First-principles data

C1 La3 Tl1 (space group Pm-3m), neutral missing La atom (VLa), 35-site supercell
functional: DFT (PBEsol)
density of states N(E) averaged over approximately E_F ± 0.4 eV: 0.792 states/eV per atom